First-principles data

At the PBE0-D3(BJ)//ωB97X-D3(BJ) level, the gas-phase ion-pair dissociation e⁻ + AlCl3 → AlCl2⁺ + Cl⁻ + e⁻ (remark: not checked against measurements) shows an E_th (thermochemical, 0 K) of 9.23 eV. At the DFT (r2SCAN) level, an O atom (bonded to 3 In and 1 Ga; 3.54 Å from the defect) at an O vacancy holding one H (charge -1; as H on metal; the missing O was bonded to 2 In and 1 Zn; nearest metals In at 2.0 Å, In at 2.1 Å, Zn at 2.7 Å, Zn at 3.5 Å and In at 3.6 Å) in low-density amorphous InGaZnO4 (5.53 g/cm³) (remark: not checked against measurements; a learned potential made the glass; it may ionize in a larger cell; metals trap two of the electrons, and in HSE06 such forms are almost never as stable as charge +1; without the cell's charged background, about 0.2 eV higher per unit of positive charge; with the core hole its sign may differ) shows an initial-state contribution to the O 1s binding energy shift from the average over O atoms in the defect-free film of 0.22 eV and an initial-state ΔBE(O 1s) vs. the same atom without the defect of -0.01 eV. According to hybrid DFT (HSE06), wurtzite AlN with Zn on 8.33% of the cation sites and Ta on 4.17% of the cation sites (stress-free, one quasi-random Al42Zn4Ta2N48 cell, single domain) (remark: the same calculation in r2SCAN+rVV10 missed its lab check) has a piezoelectric charge coefficient (d33) of 6.4 pm/V, a piezoelectric charge coefficient (d31) of -2.5 pm/V, a piezoelectric charge coefficient (d15) of -2.7 pm/V and a d33,f with in-plane substrate clamping, along c of 4.67 pm/V. At the DFT (r2SCAN) level, C54 TiSi2(001) with 3.8 Cl atoms per nm², deposited at random and annealed (mean of 2 samples, 157 Å² surface cell, with a the shortest axis and c the longest) (remark: the bare face reconstructs in this cell; the samples are probably one ordered structure) shows an average Ti–Cl bond length between deposited atoms and the substrate of 2.24 Å. According to HSE06 on r2SCAN geometries, an O atom (bonded to 3 In; to 3 In and 1 Zn without the defect; 3.37 Å from the defect) at an O vacancy holding one H (charge -1; as H on metal; the missing O was bonded to 1 In, 2 Ga and 1 Zn; nearest metals Ga at 1.3 Å, In at 1.7 Å, Zn at 2.7 Å, Ga at 3.1 Å and Zn at 3.3 Å) in amorphous mixed oxide of indium, gallium and zinc in the atomic proportions 2:1:3 (remark: such values missed their lab check; a learned potential made the glass; metals trap two of the electrons, and in HSE06 such forms are almost never as stable as charge +1) has a ¹⁷O quadrupole coupling C_Q (eQV_zz/h) of 3.55 MHz. According to DFT (r2SCAN), an O atom (bonded to 3 Ga; 2.79 Å from the defect) (the higher in coupling of 2 such) at interstitial H (charge -1; as H on metal; nearest metals Ga at 1.5 Å, Ga at 2.3 Å, Ga at 3.0 Å, Ga at 3.4 Å and Ga at 3.5 Å) in amorphous Ga2O3 (remark: such values missed their lab check; a learned potential made the glass; usually not the lowest form at this charge; includes a lasting rearrangement of the glass) has a ¹⁷O quadrupole coupling C_Q (eQV_zz/h) of 5.48 MHz and a η_Q of 0.35. According to HISS, fluorine interstitial defect in a-Ga-Zn-O, Ga/Zn = 2/1 (site where it relaxes to a fluoride ion in the -1 charge state, d(F–Zn) = 1.97, 2.03, 2.48 Å, E_F = E_C, μ_F = ½E(F2)) (remark: a learned potential made the glass; not checked against measurements; one site in one model) has an E^f (q = -1) of -4.25 eV. According to ωB97M-V//ωB97X-D3(BJ), gaseous WO2H(OiPr) (name: hydrido(isopropoxo)dioxotungsten) (remark: not checked against measurements) has a vertical IE of 11.02 eV, an adiabatic ionization energy (AIE) of 10.47 eV, a VEA of 0.49 eV, an adiabatic EA of 1.25 eV and an anion vertical electron detachment energy (VEDE) of 2.27 eV.